First-principles data

CsAmTe₂ (cesium americium telluride) (#166) | r²SCAN+rVV10 | DOS at the Fermi level (SOC included): 0.80 per eV per atom
Ba3Pb2SbO9 (P-1) | DFT (r2SCAN) | DOS at the Fermi level (SOC included): 0.08 per eV per atom